Calculated properties

crystal; symmetry; method; result
monoclinic Cr5Te8; -; r²SCAN+rVV10; "⟨q_Bader⟩(Cr) 0.97 e; ⟨q_Bader⟩(Te) -0.61 e"
MnScF7; P21; r²SCAN+U; "⟨q_Bader⟩(Mn) 2.31 e; ⟨q_Bader⟩(Sc) 2.32 e; ⟨q_Bader⟩(F) -0.66 e"
ZrGeSi; Cmcm; r2SCAN meta-GGA; "⟨q_Bader⟩(Zr) 1.46 e; ⟨q_Bader⟩(Ge) -0.54 e; ⟨q_Bader⟩(Si) -0.91 e"
Zr2VPtN; P4/mmm; r2SCAN meta-GGA; "⟨q_Bader⟩(Zr) 1.73 e; ⟨q_Bader⟩(V) 0.97 e; ⟨q_Bader⟩(Pt) -2.46 e; ⟨q_Bader⟩(N) -1.98 e"
C8H22N2O7; P21; r²SCAN+rVV10; "⟨q_Bader⟩(C) 0.56 e; ⟨q_Bader⟩(H) 0.31 e; ⟨q_Bader⟩(O) -1.26 e; ⟨q_Bader⟩(N) -1.24 e"
CuZnPdO4; Imma; r²SCAN+U; "⟨q_Bader⟩(Cu) 1.23 e; ⟨q_Bader⟩(Zn) 1.35 e; ⟨q_Bader⟩(Pd) 1.50 e; ⟨q_Bader⟩(O) -1.02 e"
SrPd; Cmcm; r2SCAN meta-GGA; "⟨q_Bader⟩(Sr) 1.30 e; ⟨q_Bader⟩(Pd) -1.30 e"
NaNdGa4S8; Fddd; r2SCAN meta-GGA; "⟨q_Bader⟩(Na) 0.89 e; ⟨q_Bader⟩(Nd) 2.03 e; ⟨q_Bader⟩(Ga) 1.32 e; ⟨q_Bader⟩(S) -1.03 e"